First-principles data

As measured, GeO2 (rutile, P42/mnm) has a band gap of 4.6 eV. RPBE gives hexagonal GeO2 (space group P6322) a calculated electronic band gap of 3.31 eV.

r²SCAN predicts that orthorhombic HfW4Si7 (space group Amm2) (external pressure of 4 GPa) has a calculated electronic band gap of 0.00 eV.

HSE gives rhombohedral MgPb4Se3Te2 (space group R3m) a calculated electronic band gap of 0.88 eV.

HSE06@PBE predicts that tetragonal Al2GaInN4 (space group P-42m) (ε_[001] = +1.6%, uniaxial) has a calculated electronic band gap of 3.06 eV.

HSE06@PBE predicts that tetragonal Sn2KCsCl6 (space group P4/mmm) (with the lattice vectors of CsRbSn2Cl6) has a calculated electronic band gap of 1.06 eV.

LDA gives WMoN2 (space group P3m1) (-0.5% biaxial strain in the (10-10) plane) a calculated electronic band gap of 0.00 eV.

Experiment gives ZnS (P63mc) a band gap of 3.91 eV (2H, 2 K, gap at Gamma). PW91 gives wurtzite ZnS a calculated electronic band gap of 2.18 eV.

Measurements on unstrained ZnO (P63mc) find a band gap of 3.37 eV (300 K). HSE06@PBE predicts that wurtzite ZnO (space group P63mc) (+0.75% uniaxial strain along [11-20]) has a calculated electronic band gap of 2.57 eV.

optB86b-vdW gives hexagonal Cd2SeTe (space group P-6m2) (external pressure of 6 GPa) a calculated electronic band gap of 0.00 eV.

PBE0 gives monoclinic TiGa2O5 (space group C2/c) (ε_[010] = -0.8%, uniaxial) a calculated electronic band gap of 4.79 eV.

HSE06@PBE predicts that trigonal Mo2SSe3 (space group P-3m1) (-0.75% (0001) biaxial strain) has a calculated electronic band gap of 1.04 eV.

Measurements on ZrO2 (phase not stated) find a band gap of 5.8 eV (indirect). LDA predicts that orthorhombic ZrO2 (space group Pca21) has a calculated electronic band gap of 3.78 eV.